Computed values

| Compound | Space group | System | Theory | Result |
|---|---|---|---|---|
| perovskite-type rubidium niobate | Amm2 | - | HSE06 | calculated band gap 3.60 eV |
| bromine monochloride | Aem2 | - | r²SCAN | net moment 0.00 μB per atom |
| calcium oxide | P63/mmc | temperature: 300, bands: hse06, carriers: holes, doping: 19 | strained cells' stresses (r2SCAN) | longitudinal modulus, as AMSET was given it 216 GPa |
| sodium oxalate | Fddd | - | r²SCAN | density 2.31 g/cm³; energy above competing phases 33 meV/atom; cohesive energy 5.23 eV/atom |